HSE06 (relaxed in HSE06) run on interstitial H in amorphous In-Sn oxide (In:Sn = 5:1) (remark: a learned potential made the glass; the activation energy is too high, to judge by measurements on In-Ga-Zn oxides) finished: standard deviation over samples of the long-range migration barrier from the deepest site, charge +1 = 0.08 eV